Simulation summary

Formula & Symmetry & Case & Functional & Result \\
\hline
Ti3AlC & Pm-3m & Br atom occupying a C lattice site (BrC), 14.3% Br & r2SCAN+SOC & density of states within about 0.4 eV of the Fermi level 0.794 states/eV per atom \\
Nb2RuTe4 & C2/m & (110) slab, 10.6 Å film & HISS & ionization energy 5.22 eV \\
HgNO3I & Pnma & sheet, 2 layers & HSEsol & electron affinity 3.98 eV \\
InGa4NAs4 & Cm & neutral In-on-Ga antisite defect (InGa) (site 3 of 4), 30-atom cell & r2SCAN & mean outward shift of the defect site's first shell of neighbours 0.137 Å; largest shift of a host atom 0.151 Å \\